{"formula": "Ru(0001) with 4.0 Cl per nm² on its terrace", "case": "etch step *RuO3 + *Cl → RuO3Cl(g) (the Ru is an adatom, and takes Cl from the terrace), 1.01 nm² cell", "xc": "RPBE//r2SCAN+rVV10", "remark": "not checked against measurements; a structure isn't fully relaxed", "reaction energy (to the adsorbed product in its lowest form found) [eV]": 0.80}